DFT results

amorphous indium-gallium oxide (3:1 In:Ga), Ga atom (bonded to 5 O; 2.49 Å from the defect) at an O vacancy holding one H (charge -1; as H on metal; the missing O was bonded to 3 In and 1 Ga; nearest metals In at 2.1 Å, In at 2.2 Å, Ga at 2.5 Å, In at 2.7 Å and In at 3.6 Å); r2SCAN (remark: not checked against measurements; a learned potential made the glass; it may ionize in a larger cell; metals trap two of the electrons, and in HSE06 such forms are almost never as stable as charge +1; without the cell's charged background, about 0.2 eV higher per unit of positive charge; with the core hole its sign may differ); initial-state contribution to the Ga 1s binding energy shift from the average over Ga atoms in the defect-free film: 0.44 eV; defect-induced initial-state shift in the Ga 1s binding energy of the same atom: 0.31 eV
amorphous Ga2O3, Ga atom (bonded to 5 O and 1 H; to 5 O without the defect; 1.90 Å from the defect) at interstitial H (charge -1; as H on metal; nearest metals Ga at 1.6 Å, Ga at 1.9 Å, Ga at 2.9 Å, Ga at 3.0 Å and Ga at 3.4 Å); r2SCAN (remark: not checked against measurements; a learned potential made the glass; usually not the lowest form at this charge; includes a lasting rearrangement of the glass; without the cell's charged background, about 0.2 eV higher per unit of positive charge; with the core hole its sign may differ); initial-state contribution to the Ga 1s binding energy shift from the average over Ga atoms in the defect-free film: -0.14 eV; defect-induced initial-state shift in the Ga 1s binding energy of the same atom: -0.17 eV
amorphous oxide with a metal composition of In:Ga:Zn = 1:2:1, Ga atom (bonded to 4 O; 3.17 Å from the defect) at interstitial H (charge -1; as a hydroxyl; nearest metals In at 2.7 Å, In at 2.9 Å, Ga at 3.1 Å, Ga at 3.2 Å and In at 3.2 Å); r2SCAN (remark: not checked against measurements; a learned potential made the glass; metals trap two of the electrons, and in HSE06 such forms are almost never as stable as charge +1; includes a lasting rearrangement of the glass; without the cell's charged background, about 0.2 eV higher per unit of positive charge; with the core hole its sign may differ); initial-state contribution to the Ga 1s binding energy shift from the average over Ga atoms in the defect-free film: 0.09 eV; defect-induced initial-state shift in the Ga 1s binding energy of the same atom: -0.21 eV
amorphous oxide with a metal composition of In:Ga:Zn = 1:4:1, Ga atom (bonded to 5 O; 3.91 Å from the defect) at an O vacancy holding two H (charge +2; as one H on metal and a hydroxyl; the missing O was bonded to 1 In, 1 Ga and 2 Zn; nearest metals Zn at 1.9 Å, Zn at 2.0 Å, Ga at 2.2 Å, In at 2.4 Å and Ga at 3.5 Å); r2SCAN (remark: not checked against measurements; a learned potential made the glass; the structure isn't a minimum in HSE06; without the cell's charged background, about 0.2 eV higher per unit of positive charge; with the core hole its sign may differ); initial-state contribution to the Ga 1s binding energy shift from the average over Ga atoms in the defect-free film: 0.06 eV; defect-induced initial-state shift in the Ga 1s binding energy of the same atom: 0.19 eV
amorphous In-Ga oxide (In:Ga = 1:2), Ga atom (bonded to 4 O; 2.64 Å from the defect) at interstitial H (charge -1; as a hydroxyl; nearest metals Ga at 2.5 Å, Ga at 2.5 Å, Ga at 2.5 Å, Ga at 2.6 Å and In at 2.8 Å); r2SCAN (remark: not checked against measurements; a learned potential made the glass; metals trap two of the electrons, and in HSE06 such forms are almost never as stable as charge +1; includes a lasting rearrangement of the glass; without the cell's charged background, about 0.2 eV higher per unit of positive charge; with the core hole its sign may differ); initial-state contribution to the Ga 1s binding energy shift from the average over Ga atoms in the defect-free film: 0.28 eV; defect-induced initial-state shift in the Ga 1s binding energy of the same atom: 0.17 eV
amorphous oxide with a metal composition of In:Ga:Zn = 3:2:1, Ga atom (bonded to 4 O; 3.36 Å from the defect) at interstitial H (charge -1; as H on metal; nearest metals Ga at 1.5 Å, In at 2.3 Å, Ga at 3.4 Å, Ga at 3.7 Å and Zn at 3.8 Å); r2SCAN (remark: not checked against measurements; a learned potential made the glass; usually not the lowest form at this charge; includes a lasting rearrangement of the glass; without the cell's charged background, about 0.2 eV higher per unit of positive charge; with the core hole its sign may differ); initial-state contribution to the Ga 1s binding energy shift from the average over Ga atoms in the defect-free film: 0.24 eV; defect-induced initial-state shift in the Ga 1s binding energy of the same atom: 0.12 eV
amorphous oxide with a metal composition of In:Ga:Zn = 1:3:6, Ga atom (bonded to 4 O; 2.52 Å from the defect) at an O vacancy holding one H (charge -1; as H on metal; the missing O was bonded to 4 Zn; nearest metals Zn at 1.6 Å, Zn at 1.8 Å, Zn at 1.8 Å, Zn at 2.3 Å and Zn at 3.1 Å); r2SCAN (remark: not checked against measurements; a learned potential made the glass; metals trap two of the electrons, and in HSE06 such forms are almost never as stable as charge +1; without the cell's charged background, about 0.2 eV higher per unit of positive charge; with the core hole its sign may differ); initial-state contribution to the Ga 1s binding energy shift from the average over Ga atoms in the defect-free film: -0.38 eV; defect-induced initial-state shift in the Ga 1s binding energy of the same atom: -0.11 eV
amorphous gallium-zinc oxide (5:1 Ga:Zn), Ga atom (bonded to 5 O; 3.23 Å from the defect) at an O vacancy with one H 2.2 Å away (charge -1; as H on metal; the missing O was bonded to 2 Ga and 1 Zn; the metals nearest to the vacant site are Ga at 1.4 Å, Ga at 1.6 Å, Zn at 2.4 Å, Ga at 2.7 Å and Zn at 3.1 Å); r2SCAN (remark: not checked against measurements; a learned potential made the glass; metals trap two of the electrons; without the cell's charged background, about 0.2 eV higher per unit of positive charge; with the core hole its sign may differ); initial-state contribution to the Ga 1s binding energy shift from the average over Ga atoms in the defect-free film: -0.46 eV; defect-induced initial-state shift in the Ga 1s binding energy of the same atom: -0.16 eV
amorphous gallium-zinc oxide (1:1 Ga:Zn), Ga atom (bonded to 4 O; 2.82 Å from the defect) at interstitial H (charge -1; as H on metal; nearest metals Zn at 1.7 Å, Ga at 1.8 Å, Zn at 2.6 Å, Ga at 2.7 Å and Zn at 2.7 Å); r2SCAN (remark: not checked against measurements; a learned potential made the glass; usually not the lowest form at this charge; without the cell's charged background, about 0.2 eV higher per unit of positive charge; with the core hole its sign may differ); initial-state contribution to the Ga 1s binding energy shift from the average over Ga atoms in the defect-free film: -0.11 eV; defect-induced initial-state shift in the Ga 1s binding energy of the same atom: -0.17 eV
amorphous Ga-Zn oxide (Ga:Zn = 1:2), Ga atom (bonded to 4 O; 3.05 Å from the defect) at an O vacancy with one H 3.9 Å away (charge -1; as H on metal; the missing O was bonded to 1 Ga and 3 Zn; the metals nearest to the vacant site are Zn at 1.5 Å, Zn at 1.6 Å, Zn at 1.8 Å, Zn at 2.0 Å and Zn at 3.3 Å); r2SCAN (remark: not checked against measurements; a learned potential made the glass; metals trap two of the electrons, and in HSE06 such forms are almost never as stable as charge +1; without the cell's charged background, about 0.2 eV higher per unit of positive charge; with the core hole its sign may differ); initial-state contribution to the Ga 1s binding energy shift from the average over Ga atoms in the defect-free film: 0.23 eV; defect-induced initial-state shift in the Ga 1s binding energy of the same atom: -0.17 eV
amorphous Ga-Zn oxide (Ga:Zn = 2:1), Ga atom (bonded to 4 O; 3.65 Å from the defect) at an O vacancy (charge +2; the missing O was bonded to 2 Ga and 1 Zn; nearest metals Ga at 2.3 Å, Zn at 2.3 Å, Ga at 2.4 Å, Ga at 3.1 Å and Ga at 3.4 Å); r2SCAN (remark: not checked against measurements; a learned potential made the glass; without the cell's charged background, about 0.2 eV higher per unit of positive charge; with the core hole its sign may differ); initial-state contribution to the Ga 1s binding energy shift from the average over Ga atoms in the defect-free film: 0.41 eV; defect-induced initial-state shift in the Ga 1s binding energy of the same atom: 0.61 eV
amorphous In-Ga oxide (In:Ga = 1:5), Ga atom (bonded to 5 O; to 4 O without the defect; 3.57 Å from the defect) at an O vacancy with two H 3.9 and 4.1 Å away (charge 0; as two H on metals; the missing O was bonded to 3 Ga; the metals nearest to the vacant site are Ga at 2.1 Å, Ga at 2.1 Å, Ga at 2.8 Å, Ga at 2.9 Å and Ga at 2.9 Å); r2SCAN (remark: not checked against measurements; a learned potential made the glass; includes a lasting rearrangement of the glass; with the core hole its sign may differ); initial-state contribution to the Ga 1s binding energy shift from the average over Ga atoms in the defect-free film: 0.37 eV; defect-induced initial-state shift in the Ga 1s binding energy of the same atom: 0.37 eV
amorphous indium-gallium oxide (1:1 In:Ga), Ga atom (bonded to 4 O and 1 H; to 4 O without the defect; 1.71 Å from the defect) at an O vacancy holding one H (charge +1; as H on metal; the missing O was bonded to 3 Ga; nearest metals Ga at 1.7 Å, Ga at 2.0 Å, Ga at 2.3 Å, Ga at 3.3 Å and In at 3.5 Å); r2SCAN (remark: not checked against measurements; a learned potential made the glass; without the cell's charged background, about 0.2 eV higher per unit of positive charge; with the core hole its sign may differ); initial-state contribution to the Ga 1s binding energy shift from the average over Ga atoms in the defect-free film: 0.32 eV; defect-induced initial-state shift in the Ga 1s binding energy of the same atom: 0.41 eV
amorphous oxide with a metal composition of In:Ga:Zn = 2:3:1, Ga atom (bonded to 4 O; 2.80 Å from the defect) at interstitial H (charge -1; as H on metal; nearest metals Ga at 1.7 Å, In at 2.2 Å, Ga at 2.8 Å, Zn at 2.9 Å and In at 3.0 Å); r2SCAN (remark: not checked against measurements; a learned potential made the glass; usually not the lowest form at this charge; includes a lasting rearrangement of the glass; without the cell's charged background, about 0.2 eV higher per unit of positive charge; with the core hole its sign may differ); initial-state contribution to the Ga 1s binding energy shift from the average over Ga atoms in the defect-free film: 0.11 eV; defect-induced initial-state shift in the Ga 1s binding energy of the same atom: -0.01 eV
amorphous indium-gallium oxide (2:1 In:Ga), Ga atom (with a share of the trapped electrons; neighbours O at 1.93, 1.93, 2.01 and 2.05 Å; nearest metal In at 2.86 Å; 1.86 Å from the defect) at an O vacancy (charge 0; the missing O was bonded to 1 In and 2 Ga; nearest metals In at 1.5 Å, Ga at 1.9 Å, In at 3.2 Å, Ga at 3.2 Å and Ga at 3.4 Å); r2SCAN (remark: not checked against measurements; a learned potential made the glass; includes a lasting rearrangement of the glass; with the core hole its sign may differ); initial-state contribution to the Ga 1s binding energy shift from the average over Ga atoms in the defect-free film: 0.13 eV; defect-induced initial-state shift in the Ga 1s binding energy of the same atom: 0.09 eV
amorphous InGaZnO4 (cooled at 3 K/ps), Ga atom (with a share of the trapped electrons; neighbours O at 1.89, 1.95 and 1.95 Å; nearest metal In at 2.66 Å; 1.56 Å from the defect) at an O vacancy holding one H (charge -1; as H on metal; the missing O was bonded to 1 In, 1 Ga and 1 Zn; nearest metals Ga at 1.6 Å, In at 1.9 Å, Zn at 1.9 Å, Ga at 3.2 Å and In at 3.5 Å); r2SCAN (remark: not checked against measurements; a learned potential made the glass; metals trap two of the electrons, and in HSE06 such forms are almost never as stable as charge +1; includes a lasting rearrangement of the glass; without the cell's charged background, about 0.2 eV higher per unit of positive charge; with the core hole its sign may differ); initial-state contribution to the Ga 1s binding energy shift from the average over Ga atoms in the defect-free film: 0.48 eV; defect-induced initial-state shift in the Ga 1s binding energy of the same atom: 0.59 eV